Simulation summary

compound	system	method	shortest bond from adsorbate O to surface Ir [Å]
acetone adsorbed on bare Ir(111)	non-dissociative adsorption, θ = 0.98 nm⁻²	rev-vdW-DF2	2.14